Simulation summary

Crystal, Case, Functional, Remark, Stable charge across the gap of β-Ga2O3 [e]
interstitial H near the interface of amorphous Al2O3 on β-Ga2O3(-201), "0.0 Å into the β-Ga2O3 from interface 2, bonded to 1 O at charge +1, bonded to 1 Ga at charge -1", r²SCAN, one site in one model; shallow levels aren't counted, 1